First-principles data

Cs3H3P2O8 [Cm] by r2SCAN shifted to the HSE06 gap → photon energy hν at the 1 per micron onset of direct absorption 7.75 eV, computed onset–gap separation (E_onset − E_gap) 1.19 eV, photon energy hν at the 10 per micron onset of direct absorption 8.34 eV, direct absorption coefficient at 589 nm 0.00 per μm, ideal solar conversion efficiency of a 0.5 micron thick PV cell without phonon-assisted absorption 0.0 %
K2W3O9(TeO3) [P21/c] by r2SCAN shifted to the HSE06 gap → photon energy hν at the 1 per micron onset of direct absorption 3.96 eV, computed onset–gap separation (E_onset − E_gap) 0.14 eV, photon energy hν at the 10 per micron onset of direct absorption 4.73 eV, direct absorption coefficient at 589 nm 0.00 per μm, ideal solar conversion efficiency of a 0.5 micron thick PV cell without phonon-assisted absorption 0.0 %